With rev-vdW-DF2, we obtain for hydrogen ad-atom on a single freestanding sheet of 2H-phase MoTe2 (remark: the same atoms are lower as another defect; such values missed their lab check) a trap level E_t − E_v (+/0) of 0.69 eV, a trap depth E_c − E_t (+/0) of 0.42 eV, a defect level ε(+1/0) with respect to the vacuum level of -4.39 eV, a trap level E_t − E_v (0/-) of 1.02 eV, a trap depth E_c − E_t (0/-) of 0.09 eV and a defect level ε(0/-1) with respect to the vacuum level of -4.06 eV.